Simulation summary

We ran r2SCAN with semicore states on an O atom (bonded to 2 In and 1 Ga at 1.83 to 2.19 Å) in amorphous In-Ga-Zn oxide (In:Ga:Zn = 2:3:1) (defect-free, quenched sample 6) (remark: such values missed their lab check; a learned potential made the glass) and found that its C_Q(¹⁷O) is 5.51 MHz. We ran LAK on r2SCAN geometries on an O atom (neighbours Zn at 1.95 Å (which has 5 O), In at 2.10 Å (6 O), In at 2.20 Å (5 O), In at 2.36 Å (6 O); 2.47 Å from the defect) at interstitial H (charge -1; as H on metal; nearest metals Zn at 2.0 Å, In at 2.0 Å, Zn at 2.0 Å, Zn at 2.3 Å and Zn at 3.1 Å) in amorphous In-Zn mixed oxide with a molar In-to-Zn ratio of 2:1 (remark: such values missed their lab check; a learned potential made the glass; it may ionize in a larger cell; usually not the lowest form at this charge) and found that its C_Q(¹⁷O) is 2.17 MHz and its asymmetry parameter η of the electric field gradient tensor is 0.75. When an O atom (bonded to 1 In and 2 Ga; 1.80 Å from the defect) at interstitial H (charge +1; as a hydroxyl; nearest metals Ga at 2.4 Å, Ga at 2.5 Å, In at 2.5 Å, Ga at 2.6 Å and In at 2.8 Å) in amorphous In-Ga oxide (In:Ga = 1:2) is calculated with r2SCAN (remark: such values missed their lab check; a learned potential made the glass; the sign means little, as η is near 1), the C_Q(¹⁷O) is 3.78 MHz and the asymmetry parameter η of the electric field gradient tensor is 0.90. We ran LAK on r2SCAN geometries on an O atom (bonded to 1 In and 3 Zn; 3.37 Å from the defect) at an O vacancy holding one H (charge +1; as H on metal; the missing O was bonded to 1 In and 3 Zn; nearest metals Zn at 1.8 Å, In at 2.1 Å, Zn at 2.5 Å, Zn at 2.6 Å and Zn at 2.9 Å) in amorphous In-Zn mixed oxide with a molar In-to-Zn ratio of 1:3 (remark: such values missed their lab check; a learned potential made the glass) and found that its C_Q(¹⁷O) is 4.04 MHz. When an O atom (bonded to 2 Ga and 1 Zn; 2.65 Å from the defect) at an O vacancy holding two H (charge +2; as one H on metal and a hydroxyl; the missing O was bonded to 2 Ga and 1 Zn; nearest metals Ga at 1.8 Å, Ga at 2.1 Å, Zn at 2.5 Å, Ga at 2.9 Å and Ga at 3.1 Å) in amorphous Ga-Zn mixed oxide with a molar Ga-to-Zn ratio of 5:1 is calculated with r2SCAN (remark: such values missed their lab check; a learned potential made the glass), the C_Q(¹⁷O) is 4.90 MHz and the asymmetry parameter η of the electric field gradient tensor is 0.56. We ran r2SCAN on an O atom (bonded to 3 In; 3.75 Å from the defect) at an O vacancy (charge 0; the missing O was bonded to 2 In and 2 Zn; nearest metals In at 1.6 Å, Zn at 1.9 Å, In at 2.2 Å, Zn at 2.7 Å and In at 3.8 Å) in amorphous In-Zn oxide (In:Zn = 5:1) (remark: such values missed their lab check; a learned potential made the glass; it may ionize in a larger cell) and found that its C_Q(¹⁷O) is 3.00 MHz and its asymmetry parameter η of the electric field gradient tensor is 0.78. We ran r2SCAN on an O atom (bonded to 3 In; 3.19 Å from the defect) at interstitial H (charge +1; as a hydroxyl; nearest metals In at 2.5 Å, In at 2.5 Å, Ga at 2.5 Å, Ga at 2.5 Å and In at 2.9 Å) in amorphous indium gallium zinc oxide with an atomic ratio of In:Ga:Zn = 2:1:1 (remark: such values missed their lab check; a learned potential made the glass) and found that its C_Q(¹⁷O) is 5.61 MHz and its asymmetry parameter η of the electric field gradient tensor is 0.28. We ran HSE06 on r2SCAN geometries on an O atom (bonded to 3 Ga; 3.81 Å from the defect) at an O vacancy (charge +2; the missing O was bonded to 1 In and 2 Ga; nearest metals In at 2.2 Å, Ga at 2.4 Å, Ga at 2.8 Å, In at 2.9 Å and In at 3.4 Å) in amorphous In-Ga oxide (In:Ga = 1:1) (remark: such values missed their lab check; a learned potential made the glass; includes a lasting rearrangement of the glass) and found that its C_Q(¹⁷O) is 5.14 MHz. We ran LAK on r2SCAN geometries on an O atom (bonded to 2 Ga and 1 Zn; 3.51 Å from the defect) at an O vacancy with one H 2.8 Å away (charge -1; as H on metal; the missing O was bonded to 2 Ga and 1 Zn; the metals nearest to the vacant site are Ga at 1.5 Å, Zn at 1.9 Å, Ga at 2.1 Å, Zn at 3.3 Å and Ga at 3.4 Å) in amorphous Ga-Zn mixed oxide with a molar Ga-to-Zn ratio of 1:1 (remark: such values missed their lab check; a learned potential made the glass; metals trap two of the electrons) and found that its C_Q(¹⁷O) is 4.74 MHz. We ran LAK on r2SCAN geometries on an O atom (bonded to 1 In, 1 Ga and 1 Zn at 1.81 to 2.12 Å) in amorphous indium gallium zinc oxide with an atomic ratio of In:Ga:Zn = 1:4:1 (defect-free, quenched sample 6) (remark: such values missed their lab check; a learned potential made the glass) and found that its C_Q(¹⁷O) is 5.12 MHz. When an O atom (bonded to 2 In and 2 Zn; 3.00 Å from the defect) at interstitial H (charge -1; as H on metal; nearest metals Zn at 1.6 Å, Zn at 1.6 Å, In at 2.9 Å, In at 2.9 Å and In at 3.2 Å) in amorphous In-Zn mixed oxide with a molar In-to-Zn ratio of 1:1 is calculated with LAK on r2SCAN geometries (remark: such values missed their lab check; a learned potential made the glass; usually not the lowest form at this charge; includes a lasting rearrangement of the glass), the C_Q(¹⁷O) is 2.51 MHz. We ran LAK on r2SCAN geometries on an O atom (bonded to 1 In and 3 Ga; 3.61 Å from the defect) at interstitial H (charge +1; as a hydroxyl; nearest metals Zn at 2.4 Å, Ga at 2.5 Å, In at 2.6 Å, In at 2.8 Å and In at 2.9 Å) in amorphous indium gallium zinc oxide with an atomic ratio of In:Ga:Zn = 4:1:1 (remark: such values missed their lab check; a learned potential made the glass) and found that its C_Q(¹⁷O) is -3.17 MHz. When an O atom (bonded to 1 Ga and 3 Zn; 3.99 Å from the defect) at interstitial H (charge -1; as H on metal; nearest metals Zn at 1.7 Å, Ga at 1.7 Å, Zn at 2.7 Å, Zn at 3.0 Å and Zn at 3.1 Å) in amorphous Ga-Zn mixed oxide with a molar Ga-to-Zn ratio of 1:2 is calculated with r2SCAN (remark: such values missed their lab check; a learned potential made the glass; usually not the lowest form at this charge), the C_Q(¹⁷O) is 3.14 MHz and the asymmetry parameter η of the electric field gradient tensor is 0.45. We ran LAK on r2SCAN geometries on an O atom (bonded to 3 In and 1 Ga; 2.86 Å from the defect) at an O vacancy (charge 0; the missing O was bonded to 4 In; nearest metals In at 1.7 Å, In at 2.3 Å, In at 2.6 Å, In at 2.7 Å and Ga at 2.9 Å) in amorphous In-Ga mixed oxide with a molar In-to-Ga ratio of 3:1 (remark: such values missed their lab check; a learned potential made the glass; it may ionize in a larger cell) and found that its C_Q(¹⁷O) is 3.21 MHz. When an O atom (bonded to 2 Ga and 1 Zn; 3.45 Å from the defect) at an O vacancy holding two H (charge +2; as one H on metal and a hydroxyl; the missing O was bonded to 2 Ga and 1 Zn; nearest metals Zn at 1.7 Å, Ga at 1.8 Å, Ga at 3.1 Å, Ga at 3.3 Å and Ga at 3.3 Å) in amorphous Ga-Zn mixed oxide with a molar Ga-to-Zn ratio of 2:1 is calculated with LAK on r2SCAN geometries (remark: such values missed their lab check; a learned potential made the glass; includes a lasting rearrangement of the glass), the C_Q(¹⁷O) is 5.20 MHz. When an O atom (bonded to 2 In and 2 Zn; 3.06 Å from the defect) at interstitial H (charge -1; as a hydroxyl; nearest metals Zn at 2.3 Å, Zn at 2.6 Å, In at 2.7 Å, In at 2.9 Å and In at 2.9 Å) in amorphous indium gallium zinc oxide with an atomic ratio of In:Ga:Zn = 5:1:6 is calculated with HSE06 on r2SCAN geometries (remark: such values missed their lab check; a learned potential made the glass; it may ionize in a larger cell; metals trap two of the electrons, and in HSE06 such forms are almost never as stable as charge +1; includes a lasting rearrangement of the glass), the C_Q(¹⁷O) is 4.54 MHz. When an O atom (neighbours Ga at 1.75 Å (which has 4 O), Ga at 1.82 Å (3 O); 2.9 Å from the defect) at an O vacancy holding one H (charge -1; as H on metal; the missing O was bonded to 3 Ga; nearest metals Ga at 1.9 Å, Ga at 1.9 Å, Ga at 2.0 Å, Ga at 2.6 Å and Ga at 3.2 Å) in Ga2O3 (amorphous) is calculated with r2SCAN (remark: such values missed their lab check; a learned potential made the glass; metals trap two of the electrons; the sign means little, as η is near 1), the C_Q(¹⁷O) is -5.05 MHz and the asymmetry parameter η of the electric field gradient tensor is 0.97. When an O atom (bonded to 3 In and 1 Ga; 3.46 Å from the defect) at an O vacancy with one H 4.1 Å away (charge -1; as H on metal; the missing O was bonded to 1 In and 2 Ga; the metals nearest to the vacant site are In at 1.6 Å, In at 1.6 Å, In at 2.9 Å, In at 3.2 Å and Ga at 3.5 Å) in amorphous In-Ga mixed oxide with a molar In-to-Ga ratio of 2:1 is calculated with r2SCAN (remark: such values missed their lab check; a learned potential made the glass; metals trap two of the electrons, and in HSE06 such forms are almost never as stable as charge +1), the C_Q(¹⁷O) is -2.77 MHz and the asymmetry parameter η of the electric field gradient tensor is 0.47. When an O atom (bonded to 1 Ga and 3 Zn at 1.87 to 2.20 Å) in amorphous Ga-Zn mixed oxide with a molar Ga-to-Zn ratio of 1:5 (defect-free, quenched sample 3) is calculated with r2SCAN with semicore states (remark: such values missed their lab check; a learned potential made the glass), the C_Q(¹⁷O) is 2.85 MHz. When an O atom (bonded to 1 In and 3 Zn at 1.96 to 2.08 Å) in amorphous In-Ga-Zn oxide (In:Ga:Zn = 1:2:1) (defect-free, quenched sample 5) is calculated with r2SCAN with semicore states (remark: such values missed their lab check; a learned potential made the glass), the C_Q(¹⁷O) is -2.41 MHz. We ran r2SCAN on an O atom (bonded to 3 In and 1 Zn; 2.45 Å from the defect) at an O vacancy holding one H (charge -1; as H on metal; the missing O was bonded to 1 In, 1 Ga and 2 Zn; nearest metals Ga at 1.8 Å, Zn at 1.8 Å, In at 2.4 Å, Zn at 2.4 Å and Ga at 2.6 Å) in amorphous indium gallium zinc oxide with an atomic ratio of In:Ga:Zn = 3:2:1 (remark: such values missed their lab check; a learned potential made the glass; it may ionize in a larger cell; metals trap two of the electrons, and in HSE06 such forms are almost never as stable as charge +1) and found that its C_Q(¹⁷O) is -2.68 MHz and its asymmetry parameter η of the electric field gradient tensor is 0.50. When an O atom (bonded to 4 In at 2.04 to 2.38 Å) in In2O3 (amorphous) (defect-free, quenched sample 5) is calculated with r2SCAN with semicore states (remark: such values missed their lab check; a learned potential made the glass), the C_Q(¹⁷O) is 3.53 MHz. We ran r2SCAN with semicore states on an O atom (bonded to 1 In and 2 Zn at 1.89 to 2.05 Å) in amorphous indium gallium zinc oxide with an atomic ratio of In:Ga:Zn = 2:1:2 (defect-free, quenched sample 5) (remark: such values missed their lab check; a learned potential made the glass) and found that its C_Q(¹⁷O) is 5.90 MHz. We ran LAK on r2SCAN geometries on an O atom (bonded to 2 In and 2 Zn; 3.04 Å from the defect) at interstitial H (charge -1; as H on metal; nearest metals In at 1.8 Å, Zn at 1.8 Å, Zn at 2.8 Å, Zn at 2.9 Å and Zn at 3.0 Å) in amorphous In-Zn mixed oxide with a molar In-to-Zn ratio of 1:5 (remark: such values missed their lab check; a learned potential made the glass; usually not the lowest form at this charge) and found that its C_Q(¹⁷O) is 1.67 MHz.